{"compound": "hexagonal FeTa3S6", "space_group": "No. 182", "method": "r2SCAN", "root-mean-square displacement of Fe along one axis at 298 K [Å]": 0.086, "root-mean-square displacement of Ta along one axis at 298 K [Å]": 0.062, "root-mean-square displacement of S along one axis at 298 K [Å]": 0.070}
{"compound": "Sr3NiIrO6", "space_group": "R-3c", "method": "r²SCAN+U", "root-mean-square displacement of Sr along one axis at 298 K [Å]": 0.077, "root-mean-square displacement of Ni along one axis at 298 K [Å]": 0.095, "root-mean-square displacement of Ir along one axis at 298 K [Å]": 0.056, "root-mean-square displacement of O along one axis at 298 K [Å]": 0.087}
{"compound": "rhombohedral indium monoselenide", "method": "r²SCAN+rVV10", "root-mean-square displacement of In along one axis at 298 K [Å]": 0.134, "root-mean-square displacement of Se along one axis at 298 K [Å]": 0.130}
{"compound": "Y2Rh6BC", "space_group": "Fm-3m", "method": "r2SCAN", "root-mean-square displacement of Y along one axis at 298 K [Å]": 0.070, "root-mean-square displacement of Rh along one axis at 298 K [Å]": 0.068, "root-mean-square displacement of B along one axis at 298 K [Å]": 0.075, "root-mean-square displacement of C along one axis at 298 K [Å]": 0.074}
{"compound": "pyrochlore neodymium zirconate", "method": "r2SCAN", "root-mean-square displacement of Nd along one axis at 298 K [Å]": 0.088, "root-mean-square displacement of Zr along one axis at 298 K [Å]": 0.061, "root-mean-square displacement of O along one axis at 298 K [Å]": 0.081}
{"compound": "monoclinic ScSeS", "space_group": "No. 12", "method": "r2SCAN", "root-mean-square displacement of Sc along one axis at 298 K [Å]": 0.096, "root-mean-square displacement of Se along one axis at 298 K [Å]": 0.108, "root-mean-square displacement of S along one axis at 298 K [Å]": 0.091}
{"compound": "cubic zinc disulfide (ZnS2)", "space_group": "No. 205", "method": "r2SCAN", "root-mean-square displacement of Zn along one axis at 298 K [Å]": 0.113, "root-mean-square displacement of S along one axis at 298 K [Å]": 0.084}
{"compound": "EuRu2As2", "space_group": "I4/mmm", "method": "r2SCAN", "root-mean-square displacement of Eu along one axis at 298 K [Å]": 0.095, "root-mean-square displacement of Ru along one axis at 298 K [Å]": 0.080, "root-mean-square displacement of As along one axis at 298 K [Å]": 0.081}